First-principles data

Calculations on orthorhombic BaAg₂(011) on top of zircon-type YVO₄(100) with r2SCAN+rVV10 with HSE06 band edges (remark: this method failed a lab check: a barrier's change between two metals on one substrate) yield an n-type barrier height of 0.290 eV and a p-type barrier height of 4.16 eV.
With r2SCAN+rVV10 with HSE06 band edges, we obtain for orthorhombic Cu₂SnTe₃(010) on top of tetragonal Ba₂CaWO₆(112) (remark: this method failed a lab check: a barrier's change between two metals on one substrate) an n-type barrier height of 0.874 eV and a p-type barrier height of 3.37 eV.
With r2SCAN+rVV10 with HSE06 band edges, we obtain for hexagonal Re(101̄0) on top of orthorhombic BaSi₂O₅(100) (remark: this method failed a lab check: a barrier's change between two metals on one substrate) an n-type barrier height of 1.50 eV and a p-type barrier height of 5.18 eV.
With r2SCAN+rVV10 with HSE06 band edges, we obtain for Im-3m Mo(110) on Fm-3m ZrO2(111) (remark: this method failed a lab check: a barrier's change between two metals on one substrate) an n-type barrier height of 1.24 eV and a p-type barrier height of 3.75 eV.
With r2SCAN+rVV10 with HSE06 band edges, we obtain for cubic YMg(100) on top of stannite Cu₂CdGeTe₄(001) (remark: this method failed a lab check: a barrier's change between two metals on one substrate) an n-type barrier height of 0.487 eV and a p-type barrier height of 0.0384 eV.
Calculations on fcc Au(100) on top of cubic SrN₂O₆(100), fit 2 with r2SCAN+rVV10 with HSE06 band edges (remark: this method failed a lab check: a barrier's change between two metals on one substrate) yield an n-type barrier height of 1.13 eV and a p-type barrier height of 4.65 eV.
With r2SCAN+rVV10 with HSE06 band edges, we obtain for fcc Cu(100) on top of β-In₂S₃(001) (remark: this method failed a lab check: a barrier's change between two metals on one substrate) an n-type barrier height of -0.155 eV and a p-type barrier height of 2.09 eV.
With r2SCAN+rVV10 with HSE06 band edges, we obtain for the Au(111)/LiGaO₂(010) interface an n-type barrier height of 2.28 eV.